DFT results

Crystal, Symmetry, System, Functional, Remark, net spin moment [μ_B/atom]
BaVMnP2, "I-4m2, no. 119", (001)-plane biaxial strain: -1.5%, PBEsol, doubtful, 0.21
Sr2Ag2NiO2Se2, "I4/mmm, no. 139", -, PBEsol+U, -, 0.22
CoPtAg2Al4, "P4mm, no. 99", -, r2SCAN, "doubtful: the run may have ended in a false, metastable or unconverged electronic or spin state", 0.00
Mn2Ag2AsS6, "C2/m, no. 12", ferromagnetic configuration, OFR2, -, 0.42